DFT results

Ba₈GaIn₂ (space group C2/m) was studied in r2SCAN, with independent particles, where its extinction coefficient k of the film at 193 nm equals 1.13 and its Re(ñ) of the film at 193 nm equals 0.61.